Q: What does HSE06 give for Au3Ag2 (space group I4/mmm) (remark: without LO-TO splitting)?
A: The highest Γ-point phonon frequency is 145 cm⁻¹.

Q: What does PBEsol give for InAl$_2$BN$_4$ (space group P$\bar{4}$2m) (+1% (001) biaxial strain)?
A: The atomic volume is 10.3 Å^3/atom.